Simulation summary

ScN [#186] (at the lattice parameters of GaN) was studied in GGA-PBEsol, where its C11 equals 349.9 GPa, its C12 equals 316.3 GPa, its C13 equals 331.2 GPa, its C33 equals 253.9 GPa and its C44 equals 27.50 GPa. Within r2SCAN meta-GGA, NiMo [#221] (remark: doubtful: the cell is unstable against strain in DFT) is found to have a C11 of 117.9 GPa, a C12 of 318.0 GPa and a C44 of 74.58 GPa. HfSiC2 [#160] ((0001) biaxial strain, ε = -0.5%) was studied in GGA-PBEsol, where its C11 equals 300.2 GPa, its C12 equals 103.1 GPa, its C13 equals 101.1 GPa, its C33 equals 381.8 GPa and its C44 equals -22.23 GPa. Within GFN1-xTB (tight binding), fcc Pt is found to have a C11 of 197.8 GPa, a C12 of 192.5 GPa and a C44 of -33.41 GPa. Experimentally, it has a C11 of 346.7 GPa (cubic, single crystal), a C12 of 254 GPa (fcc) and a C44 of 76.5 GPa (single crystal, 300 K). Within GGA-PBEsol, δ-TiH2 [Fm-3m] (remark: doubtful: the cell is unstable against strain in DFT) is found to have a C11 of 127.9 GPa, a C12 of 163.8 GPa and a C44 of -14.11 GPa. BeSnS2 [#115] was studied in PET-OMat-S (machine-learned potential) (remark: doubtful: the cell is unstable against strain in DFT), where its C11 equals 71.36 GPa, its C12 equals 17.26 GPa, its C13 equals 43.66 GPa, its C33 equals 123.8 GPa and its C44 equals -57.33 GPa. Within PET-OMAD-S (machine-learned potential), TaNbAg2 [#123] is found to have a C11 of 236.4 GPa, a C12 of 114.8 GPa, a C13 of 120.4 GPa, a C33 of 227.1 GPa and a C44 of 84.66 GPa. Within GGA-PBEsol, Ba2LaTaO6 [#148] (remark: doubtful: the cell is unstable against strain in DFT) is found to have a C11 of 167.6 GPa, a C12 of 156.4 GPa, a C13 of 92.60 GPa, a C33 of 176.6 GPa and a C44 of -16.84 GPa. TiWIrCu [#99] was studied in GGA-PBEsol (remark: doubtful: the cell is unstable against strain in DFT), where its C11 equals 194.4 GPa, its C12 equals 291.5 GPa, its C13 equals 202.7 GPa, its C33 equals 315.2 GPa and its C44 equals 131.9 GPa. Within PET-OMAD-S (machine-learned potential), TiCu2Pt [#225] (remark: doubtful: the cell is unstable against strain in DFT) is found to have a C11 of 168.6 GPa, a C12 of 193.0 GPa and a C44 of 114.8 GPa. AuNi2Si [#225] was studied in SevenNet-0 (machine-learned potential) (remark: doubtful: the cell is unstable against strain in DFT), where its C11 equals 145.6 GPa, its C12 equals 193.6 GPa and its C44 equals -62.74 GPa. CaC2-I [I4/mmm] (at 15 GPa) was studied in GGA-PBEsol, where its C11 equals 183.5 GPa, its C12 equals 106.8 GPa, its C13 equals 26.31 GPa, its C33 equals 423.6 GPa and its C44 equals -4.80 GPa.